Calculated properties

Task: estimate the r2SCAN result for Rh2 Sb1 [Pnma].
Answer: density 11.28 g/cm³, cohesive energy 4.85 eV/atom and states at Fermi level 0.62 per eV per atom

Q: What does r2SCAN, quasi-harmonic to first order give for YNiSb [F-43m]?
A: The mean linear thermal expansion at 300 K by r2SCAN is 11.1 10⁻⁶/K, the mean linear thermal expansion from 300 to 1000 K by r2SCAN is 11.5 10⁻⁶/K, the mean Grüneisen parameter at 300 K by r2SCAN is 1.73 and the thermal pressure coefficient at 300 K by r2SCAN is 3.22 MPa/K.